Calculated properties

crystal & system & functional & remark & result \\
\hline
amorphous In-Ga-Zn oxide (In:Ga:Zn = 4:1:1) & O atom (bonded to 1 In, 1 Ga and 2 Zn; 2.88 Å from the defect) at interstitial H (charge -1; as H on metal; nearest metals Zn at 1.7 Å, Ga at 1.7 Å, Zn at 2.3 Å, Zn at 2.7 Å and Ga at 3.1 Å) & r²SCAN & such values missed their lab check; a learned potential made the glass; usually not the lowest form at this charge & ¹⁷O quadrupolar coupling constant C_Q 3.33 MHz; quadrupolar asymmetry parameter η$_Q$ 0.82 \\
α-cristobalite SiO$_2$(101) surface with 4.9 single silanol groups per nm² & C atom (bonded to 3 H and N; one of 6 alike) of intact adsorbed Ga(NMe2)3, surface concentration Γ = 0.61 nm⁻² & r²SCAN on r²SCAN+rVV10 geometries & at best metastable, as a reacted form is lower & Bader charge on C in the ground state 0.45 e; final-state partial charge on C from Bader analysis, including the charge of the core hole -0.74 e; extra electrons in the adsorbate's Bader volumes with the core hole relative to the ground state (overestimate of charge transfer) 0.09; spread of initial-state C 1s binding-energy shifts over like sites (maximum minus minimum) 0.27 eV \\